DFT results

barium palladium boride (BaPd4B) in Pnma, neutral B monovacancy (VB), 24-atom cell by HSE06 => density of states within about 0.4 eV of the Fermi energy 0.215 states/eV per atom
ordered In0.75Al0.25As in R-3m, Sn-for-In substitution (SnIn) (site 2 of 2), 1 in 12 by PBEsol => density of states within about 0.4 eV of the Fermi energy 0.454 states/eV per atom
intermetallic Ti2AgAl3 in Amm2, neutral Ag monovacancy (VAg), 36-atom cell by SCAN+rVV10 => density of states within about 0.4 eV of the Fermi energy 0.545 states/eV per atom, spin polarisation near the Fermi level -3.95 %, net magnetic moment of the simulation cell (spin only) 5.067 μB, maximum spin magnetic moment on a single atom 0.633 μB
Zr2TiSe3Te3 in P3m1, P-for-Se substitution (PSe) (site 3 of 3), 1 in 12 by HISS (remark: doubtful: the average over energy may be far from the value at the Fermi level itself, and can even change the other way) => density of states within about 0.4 eV of the Fermi energy 0.128 states/eV per atom
coldwellite (Pd3Ag2S) by BLYP => density of states within about 0.4 eV of the Fermi energy 0.339 states/eV per atom
HfTa2AlC2 in P63/mmc, Ti substituting for Hf, 25% Ti by HSE06 => density of states within about 0.4 eV of the Fermi energy 0.232 states/eV per atom
intermetallic Sr2InSn in P21/m by HSE06 => density of states within about 0.4 eV of the Fermi energy 0.424 states/eV per atom
Ni4Cu3Zn in I4/mmm, Ga substituting for Zn, 1 in 4 by r²SCAN+SOC => density of states within about 0.4 eV of the Fermi energy 1.065 states/eV per atom